When LiCrHfSe₄ [P2/m] is calculated with HSE06, the theoretical bandgap is 1.4 eV.
We ran r2SCAN on MgTaSn [P4/nmm] and found that its unscreened intraband plasma energy is 4.02 eV, its smallest principal Drude plasma energy ħω_p is 1.93 eV, its lowest plasmon energy ħω_pl is 16.45 eV, its solar absorptance αs (opaque) is 52 %, its visible light transmittance of a 10 nm film is 24 % and its spectral extent of optical hyperbolicity is 0.11 eV.
We ran r2SCAN on Fe2CoNiN [P4/mmm] and found that its Ni–N nearest-neighbor distance is 1.83 angstrom, its Fe–N nearest-neighbor distance is 1.90 angstrom and its Fe–Co nearest-neighbor distance is 2.64 angstrom.
When Rb₃Ce₃HfS₈ [R3̄m] is calculated with r²SCAN+rVV10, the unsigned on-site spin magnetic moment (Ce, w/ SOC) is 0.98 μ_B and the total spin moment (SOC included) is 0.99 μB per formula unit.
When SrNiPdO4 [Imma] is calculated with r²SCAN+U, the average on-site plus induced spin moment μs per Ni is 2 μ_B.
We ran r²SCAN+rVV10 on C₂₂H₁₈O₆ [C2] and found that its single-crystal elastic constant C44 is 1.8 GPa, its single-crystal elastic constant C55 is 14.1 GPa, its single-crystal elastic constant C66 is 6.1 GPa, its single-crystal elastic constant C15 is -0.5 GPa, its single-crystal elastic constant C25 is -0.7 GPa and its single-crystal elastic constant C35 is 5.6 GPa.
We ran r2SCAN on SrCaGe4 [Immm] and found that its average Bader charge of Sr is 1.37 e, its average Bader charge of Ca is 1.41 e and its average Bader charge of Ge is -0.70 e.
We ran r2SCAN on Sc₂MgGa₃ [Fmmm] and found that its colour parameter L* is 78, its a* coordinate in CIELAB color space is 0.00, its CIE b* is 1 and its chroma C* is 1.
When C6H7O3F [P1] is calculated with r²SCAN+rVV10, the average Bader charge of C is 0.53 e, the average Bader charge of H is 0.09 e, the average Bader charge of O is -1.05 e and the average Bader charge of F is -0.69 e.
When CuSe2 [Pa-3] is calculated with r2SCAN, the bare plasma frequency ωpl is 3.77 eV, the rms electron group velocity at EF is 4.25 ×10⁵ m/s and the bulk resistivity × electron mean free path is 15.3 ×10⁻¹⁶ Ω m². Experimentally, CuSe2 (phase not stated) has a plasma energy of 5.4 eV (approximate, free-carrier part with interband transitions removed, reflectivity Drude-oscillator fit).
When Hf₃TiN [C2/m] is calculated with r2SCAN, the ε2 at 3 eV excluding the intraband (Drude) term is 13 and the ε2 at 5 eV excluding the intraband (Drude) term is 7.5.
We ran r²SCAN+SOC on Sr₄GaON₃ [Pbca] and found that its SOC-induced valence-band spin splitting is 0.00 meV, its valence-band linear Rashba/Dresselhaus spin-splitting coefficient is 0.00 eV Å, its magnitude of the conduction-band spin splitting is 0.00 meV and its coefficient α of the linear-in-k spin splitting in the conduction band is 0.00 eV Å.